amorphous Hf50Y50 oxynitride with 15% N by r2SCAN+rVV10 (remark: a learned potential made the glass) => density ρ 7.343 g/cm3, elastic modulus 134 GPa, mean coordination of the cations 6.03, bond length averaged over all bonds 2.200 Å, ΔE$_{f}$ -3.46 eV atom⁻¹
amorphous Ge31Si15Sb14Se20.4S19.6 by a learned potential => density ρ 3.871 g/cm3, atomic density (N) 35.23 atoms/nm³, average CN 3.107
amorphous hafnium aluminum zirconium oxynitride (Hf$_{0.72}$Al$_{0.22}$Zr$_{0.06}$O$_{1.725}$N$_{0.11}$) by r2SCAN+rVV10 (remark: a learned potential made the glass) => density ρ 8.219 g/cm3, elastic modulus 158 GPa, mean coordination of the cations 5.95, bond length averaged over all bonds 2.062 Å, ΔE$_{f}$ -3.49 eV atom⁻¹
amorphous silicon aluminum oxynitride (Si$_{0.67}$Al$_{0.33}$O$_{0.937}$N$_{0.599}$) by r2SCAN+rVV10 (remark: a learned potential made the glass) => density ρ 2.864 g/cm3, elastic modulus 160 GPa, mean coordination of the cations 4.11, bond length averaged over all bonds 1.737 Å, ΔE$_{f}$ -2.22 eV atom⁻¹
a-Ge$_{0.31}$Te$_{0.28}$Se$_{0.22}$S$_{0.19}$ by r2SCAN+rVV10 (remark: a learned potential made the glass) => density ρ 4.342 g/cm3, elastic modulus 18.1 GPa, mean coordination number (MCN) 2.62, bond length averaged over all bonds 2.442 Å, ΔE$_{f}$ -0.122 eV atom⁻¹
amorphous hafnium scandium aluminum oxynitride (Hf$_{0.58}$Sc$_{0.3}$Al$_{0.12}$O$_{0.84}$N$_{0.633}$) by r2SCAN+rVV10 (remark: a learned potential made the glass) => density ρ 7.562 g/cm3, elastic modulus 160 GPa, mean coordination of the cations 5.54, bond length averaged over all bonds 2.107 Å, ΔE$_{f}$ -2.78 eV atom⁻¹
Mo$_{0.77}$Fe$_{0.23}$ amorphous alloy by r2SCAN (remark: a learned potential made the glass) => density ρ 9.577 g/cm3, mean coordination number (MCN) 12.9, bond length averaged over all bonds 2.817 Å, ΔE$_{f}$ 0.329 eV atom⁻¹
amorphous aluminum oxynitride (AlO$_{0.644}$N$_{0.571}$) by r2SCAN+rVV10 (remark: a learned potential made the glass) => density ρ 3.112 g/cm3, elastic modulus 200 GPa, mean coordination of the cations 4.25, bond length averaged over all bonds 1.851 Å, ΔE$_{f}$ -2.28 eV atom⁻¹